RbIr4In6 [P-6m2, No. 187] was studied in r2SCAN+rVV10, where its G equals 36 GPa and its E equals 98 GPa. RbZr4O2N3 [R-3m] was studied in r2SCAN meta-GGA, where its crystal density equals 6.55 g/cm^3, its formation energy with respect to competing phases equals 78 meV atom⁻¹, its cohesion energy equals 6.57 eV per atom and its N(EF) equals 0.25 per eV per atom. Within r2SCAN+rVV10, GdAg7CdSn3Te4Se8 [P1, No. 1] (remark: the magnetic order is undecided) is found to have a magnetic moment per atom of 0.3 μB per atom. Within r2SCAN meta-GGA, Sc8Ag4Ga3Sn [Pm-3m, No. 221] is found to have a calculated bandgap energy of 0.0 eV.